First-principles data

Within r2SCAN+rVV10, CsGaSnTe4 (space group P4/n) is found to have a bulk modulus B0 of 7 GPa.
Within r2SCAN+U, delafossite AgFeO2 (space group R-3m) is found to have a bulk modulus B0 of 149 GPa.
Zr4B6S (space group P63/mmc) was studied in DFT (PBEsol), where its bulk modulus B0 equals 227 GPa.
ScSe2 (space group C2/m) was studied in r2SCAN meta-GGA, where its bulk modulus B0 equals 68 GPa.
tin sesquisulfide (space group R-3m) was studied in r2SCAN+rVV10, where its bulk modulus B0 equals 36 GPa.
Within r2SCAN meta-GGA, TaO(AsO4) (space group Cc) is found to have a bulk modulus B0 of 68 GPa.
Within r2SCAN meta-GGA, Pt2SnBi (space group P-6m2) is found to have a bulk modulus B0 of 128 GPa.
Ni3InGa2 (space group P6/mmm) was studied in r2SCAN meta-GGA, where its bulk modulus B0 equals 137 GPa.
Within r2SCAN meta-GGA, Zr2CN (space group R-3m) is found to have a bulk modulus B0 of 247 GPa.
LaRh4Sn3Sb9 (space group R3) was studied in r2SCAN+rVV10, where its bulk modulus B0 equals 102 GPa.
MgNb2O6 (space group R3) was studied in r2SCAN meta-GGA, where its bulk modulus B0 equals 120 GPa.
Within r2SCAN meta-GGA, Gd5Sc3O12 (space group P-1) is found to have a bulk modulus B0 of 166 GPa.
Within r2SCAN+U, Ni15Ti4O24 (space group P-3m1) is found to have a bulk modulus B0 of 194 GPa.
Within r2SCAN meta-GGA, PbTi2SnW2O12 (space group Pc) is found to have a bulk modulus B0 of 119 GPa.
Within r2SCAN meta-GGA, LaScGe (space group P4/nmm) is found to have a bulk modulus B0 of 63 GPa.
BaCd4S5 (space group P-4m2) was studied in r2SCAN+rVV10, where its bulk modulus B0 equals 59 GPa.
Within r2SCAN meta-GGA, V2MoGe2 (space group P4/mbm) is found to have a bulk modulus B0 of 176 GPa.
Within r2SCAN meta-GGA, CaCdO2 (space group Fd-3m) is found to have a bulk modulus B0 of 131 GPa.
rock-salt tantalum monocarbide (space group Fm-3m) was studied in r2SCAN+rVV10, where its bulk modulus B0 equals 346 GPa. Experimentally, it has a bulk modulus of 330 GPa (298 K, isothermal).
Within r2SCAN+rVV10, KNaCu6S4 (space group P-3m1) is found to have a bulk modulus B0 of 26 GPa.
Within r2SCAN meta-GGA, Ba4HgSi (space group P2_1/m) is found to have a bulk modulus B0 of 20 GPa.
Ba2SmMoO6 (space group C2/m) was studied in r2SCAN+U, where its bulk modulus B0 equals 139 GPa.
Li2SrCa2Ge2Te4Se2 (space group R-3m) was studied in r2SCAN+rVV10, where its bulk modulus B0 equals 44 GPa.
Within r2SCAN meta-GGA, LaGeTaO6 (space group P312) is found to have a bulk modulus B0 of 155 GPa.